Calculated properties

r²SCAN predicts that YB₃C₃ (space group Pmma) has a modulus of elasticity in shear of 89 GPa and a Young's modulus of 225 GPa.

r2SCAN+rVV10 gives AgTe₄ (space group C2) a modulus of elasticity in shear of 15 GPa and a Young's modulus of 39 GPa.

r2SCAN+rVV10 predicts that SrAlSiN₃ (space group Cc) has a modulus of elasticity in shear of 102 GPa and a Young's modulus of 255 GPa.

r2SCAN+rVV10 predicts that ZrTeSe₂ (space group P2₁/m) has a modulus of elasticity in shear of 17 GPa and a Young's modulus of 40 GPa.

r2SCAN+rVV10 predicts that Tl3AlSi2Te6 (space group P-31c) has a modulus of elasticity in shear of 12 GPa and a Young's modulus of 33 GPa.

r2SCAN+rVV10 gives CsNaGd₂S₄ (space group R3̄m) a modulus of elasticity in shear of 30 GPa and a Young's modulus of 75 GPa.

r2SCAN+rVV10 gives Sb₃Se₄ (space group C2/m) a modulus of elasticity in shear of 13 GPa and a Young's modulus of 33 GPa.

r²SCAN predicts that Te₉S (space group P3₁21) has a modulus of elasticity in shear of 10 GPa and a Young's modulus of 25 GPa.

r²SCAN gives RhCuSi (space group Pnma) a modulus of elasticity in shear of 50 GPa and a Young's modulus of 138 GPa.

r²SCAN gives ScZrN₂ (space group P4/nmm) a modulus of elasticity in shear of 176 GPa and a Young's modulus of 424 GPa.

r²SCAN predicts that La₂Mg (space group I4/mmm) has a modulus of elasticity in shear of 20 GPa and a Young's modulus of 48 GPa.

r2SCAN+rVV10 gives LiSn₂S₄ (space group Fd3̄m) a modulus of elasticity in shear of 16 GPa and a Young's modulus of 44 GPa.

r²SCAN predicts that VMn₂Co₃Ge₂Si (space group Amm2) has a modulus of elasticity in shear of 76 GPa and a Young's modulus of 198 GPa.

r2SCAN+U gives NiPd4O5 (space group Ama2) a modulus of elasticity in shear of 43 GPa and a Young's modulus of 118 GPa.

r²SCAN predicts that IrP₂ (space group Fdd2) has a modulus of elasticity in shear of 140 GPa and a Young's modulus of 343 GPa.

r²SCAN predicts that TaZn3 (space group Pm-3m) has a modulus of elasticity in shear of 83 GPa and a Young's modulus of 210 GPa.